Simulation summary

## α-Co(0001) slab (space group #194), film thickness 11.9 Å
PBEsol results
density of states within about 0.2 eV of the Fermi level: 0.862 states/eV per atom
spin polarisation near the Fermi level: -63.93 %
largest spin moment on one atom: 1.691 μB

## NiCu (space group C2/m), (110) surface, 9.5 Å film
r2SCAN results
density of states within about 0.2 eV of the Fermi level: 0.793 states/eV per atom
spin polarisation near the Fermi level: -56.63 %
largest spin moment on one atom: 0.818 μB

## LaI2 (space group I4/mmm), sheet, 2 layers
PBEsol+D3(BJ) results
density of states within about 0.2 eV of the Fermi level: 0.389 states/eV per atom

## rhombohedral TaZrC2(11-20) slab (space group #166), film thickness 4.8 Å
PBE results
density of states within about 0.2 eV of the Fermi level: 0.480 states/eV per atom

## monoclinic ordered NiGe0.5Si0.5(100) slab (space group #4), film thickness 9.3 Å
PBE results
density of states within about 0.2 eV of the Fermi level: 0.409 states/eV per atom

## tetragonal YFeAsS (space group #129)
PBEsol results
density of states within about 0.2 eV of the Fermi level: 0.599 states/eV per atom
spin polarisation near the Fermi level: -54.87 %
largest spin moment on one atom: 1.779 μB

## In2Bi (space group P-6m2), (11-20) surface, 10.9 Å film
PBE results
density of states within about 0.2 eV of the Fermi level: 0.475 states/eV per atom

## YSi2 (space group P6/mmm), (11-20) surface, 4.1 Å film
PBEsol results
density of states within about 0.2 eV of the Fermi level: 0.835 states/eV per atom

## tetragonal CoMnLi2As2(001) slab (space group #115), film thickness 12.4 Å
PBE results
remark: doubtful
density of states within about 0.2 eV of the Fermi level: 0.552 states/eV per atom
spin polarisation near the Fermi level: -3.66 %
largest spin moment on one atom: 2.468 μB

## AlGa2Ta, (100)-oriented film, thickness ≈ 8 Å
PBEsol results
density of states within about 0.2 eV of the Fermi level: 0.494 states/eV per atom

## trigonal Si2CGe(11-20) slab (space group #156), film thickness 5.1 Å
PBEsol results
density of states within about 0.2 eV of the Fermi level: 0.430 states/eV per atom

## cubic GaAuLi2 (space group #216)
PBEsol results
density of states within about 0.2 eV of the Fermi level: 0.296 states/eV per atom
mean Fermi velocity: 10.39 10⁵ m/s

## SnNiAu, (001)-oriented film, thickness ≈ 12 Å
r²SCAN+rVV10 results
density of states within about 0.2 eV of the Fermi level: 0.650 states/eV per atom

## Ru2Pt2NiAl5 (space group P4mm)
r2SCAN results
density of states within about 0.2 eV of the Fermi level: 0.338 states/eV per atom

## Fe2CoO3, (001) film, about 13 Å thick, with Ni for the outermost Fe
PBEsol results
density of states within about 0.2 eV of the Fermi level: 0.881 states/eV per atom
spin polarisation near the Fermi level: -62.90 %
largest spin moment on one atom: 3.681 μB

## L21 AlAu2Mn
RPBE results
density of states within about 0.2 eV of the Fermi level: 0.407 states/eV per atom
mean Fermi velocity: 7.980 10⁵ m/s
spin polarisation near the Fermi level: -29.67 %
largest spin moment on one atom: 3.798 μB